MgCd5Te6 (P2, #3), Cd-site In (site 3 of 3), site fraction 1/10 / DFT (r2SCAN) / lattice constant a: 6.597 Å / unit-cell parameter b: 6.600 Å / c-axis length: 10.35 Å / average bond length at the dopant site (4 nearest neighbors): 2.956 Å / change in average atomic volume: 1.510 %